DFT results

1. Eu2GaAl [R3m]: HISS density of states within about 0.2 eV of the Fermi level 0.359 states/eV per atom, spin polarisation near the Fermi level -14.80 %, largest spin moment on one atom 7.152 μB
2. InAl$_{3}$N$_{3}$As [R3m, No. 160], +1.5% biaxial strain in the (0001) plane: vdW-DF2 density of states within about 0.2 eV of the Fermi level 0.109 states/eV per atom, mean in-plane stress, positive in tension 2.832 GPa